r2SCAN meta-GGA run on Hf₄AlSi₄ [C2/m, #12] finished: formation enthalpy = -0.76 eV atom⁻¹
r2SCAN meta-GGA run on Y2V2Ge2C [I4/mmm] finished: formation enthalpy = -0.80 eV atom⁻¹
r²SCAN+U+rVV10 run on FeBr₂·4H₂O [P2₁/c, #14] finished: formation enthalpy = -1.06 eV atom⁻¹
r2SCAN meta-GGA run on Ni₅Zn₂As [I4/mmm, #139] finished: formation enthalpy = -0.17 eV atom⁻¹
r2SCAN meta-GGA run on MnFe₂Ge₃ [Cmmm, #65] finished: formation enthalpy = -0.04 eV atom⁻¹
r2SCAN meta-GGA run on Ta₂Cr₃B₄ [P2₁/c, #14] finished: formation enthalpy = -0.61 eV atom⁻¹
r2SCAN meta-GGA run on Sr₂Pt₃InSn₄ [P-4m2, #115] finished: formation enthalpy = -0.75 eV atom⁻¹
r2SCAN meta-GGA run on Rh₂TiSb [I4/mmm, #139] finished: formation enthalpy = -0.69 eV atom⁻¹
r2SCAN meta-GGA run on RuRh₆Zn [P4/mmm, #123] finished: formation enthalpy = -0.09 eV atom⁻¹
r²SCAN+rVV10 run on MgHgI2 [R-3m] finished: formation enthalpy = -0.79 eV atom⁻¹
r2SCAN meta-GGA run on CaLaMg2Sn2 [P-3m1] finished: formation enthalpy = -0.64 eV atom⁻¹
r2SCAN meta-GGA run on Ca2Pd5Cu2Ag [P4/mbm] finished: formation enthalpy = -0.43 eV atom⁻¹